Crystal  System  Functional  t(E_pot,max) [fs]  Displacement of the primary knock-on atom from its lattice site at maximum potential energy [Å]  d_min(As–As) reached in the cell [Å]  As–Ga distance of closest approach in the simulation cell [Å]  As–In distance of closest approach in the simulation cell [Å]  d_min(Ga–Ga) reached in the cell [Å]
InGaAs2  recoiling Ga atom, CuAu-ordered zinc blende structure, bonded to 4 As, 144-atom cell at 0 K, kicked about 3° off [-1-1-1], 68° from pointing at a bonded neighbour, on a line that passes 2.2 Å from the In atom 3.5 Å ahead, one trajectory after a recoil of 7.57 eV  r2SCAN molecular dynamics  225.0  4.07  3.45  2.31  2.45  2.65